First-principles data

When the (110) face of Fe5Pt4Ni (Pmmm) (film thickness 6.5 Å) is calculated with PBEsol, the net moment is 1.69 μB per atom.
We ran r2SCAN+rVV10 on InNbO4 (P2/c) and found that its calculated widest gap near the Fermi level is 3.757 eV and its calculated gap between filled and empty levels is 3.757 eV.
When Fr3YLu2S6 (C2/m) is calculated with PBEsol, the mean electronic relative permittivity is 5.573 and the long-wavelength refractive index (mean over directions) is 2.361.
When a neutral Ca-on-La antisite in BaCa2LaNi (P4/mmm) (30-atom cell, from the pure elements) is calculated with r2SCAN+SOC, the defect formation energy is 0.33 eV.
When Bi substituting for In (11-fold site) in Ni2In3 (P-3m1) (1 in 18) is calculated with HISS (remark: doubtful: the average over energy may be far from the value at the Fermi level itself, and can even change the other way), the density of states within about 0.4 eV of the Fermi level is 0.239 states/eV per atom.
When the (110) face of AgCu2GaS4 (Pmn2_1) (film thickness 9.7 Å) is calculated with GAM, the density of states within about 0.2 eV of the Fermi level is 0.758 states/eV per atom.
We ran vdW-DF3-opt1 on the (100) surface of Cs2PtH4 (P42/mnm) (9.1 Å film) (remark: doubtful: it includes the strain energy of another functional's geometry) and found that its surface energy is 0.25 J/m².
We ran PBEsol on a neutral missing chlorine atom (VCl) in americium trichloride (P6_3/m) (periodic cell with 24 atoms) and found that its mean outward shift of the defect site's first shell of neighbours is -0.044 Å and its largest shift of a host atom is 0.374 Å.
When a neutral Pt vacancy in Ir3Pt (P4/mmm) (48-atom cell, Ir-rich) is calculated with rev-vdW-DF2 (remark: doubtful: it includes the strain energy of another functional's geometry), the defect formation energy is 1.64 eV.
We ran r2SCAN on Zr5Sc3Fe2Co6 (C2) and found that its net moment is 0.27 μB per atom.
We ran SCAN on Ba2Au4SiGeS4Se4 (P2) and found that its calculated band gap is 1.01 eV.
We ran HSE06 on silver incorporated on the copper sublattice (AgCu) in Li5CuO4 (C2/m) (1/7 substitution) and found that its calculated widest gap near the Fermi level is 2.765 eV and its calculated gap between filled and empty levels is 2.765 eV.
We ran PBEsol on the (001) face of Ir4Al (I4/m) (film thickness 9.6 Å) and found that its work function is 5.36 eV.
We ran GW (G0W0 from HSE06) on Cu2C2N2TeS (Pm) and found that its calculated band gap is 3.15 eV.
We ran PBEsol on In substituting for Al in LaAg3Al (I4mm) (1 in 5) and found that its substitution energy is 0.25 eV.
When the (10-10) face of Ca4RhAu3 (R-3m) (film thickness 7.2 Å) is calculated with HSE06 (remark: doubtful), the density of states within about 0.2 eV of the Fermi level is 0.255 states/eV per atom.